DFT results

Sr2N2F (C2/c)
functional: r2SCAN
K/μ: 1.98
longitudinal sound velocity: 4.78 km s⁻¹
v<sub>t</sub>: 2.63 km s⁻¹
Debye sound velocity v<sub>D</sub>: 2.93 km s⁻¹
Debye temperature: 333 K
minimum lattice thermal conductivity κ<sub>min</sub>: 0.81 W/mK